PBE+D3(BJ) gives Mg2CdZnO4 (P3m1) (P3m1 order with 20% unlike pairs) (remark: doubtful: it includes the strain energy of another functional's geometry) a relative energy taking the P3m1 atomic ordering with 40% unlike-species pairs as zero of 8.494 meV per atom.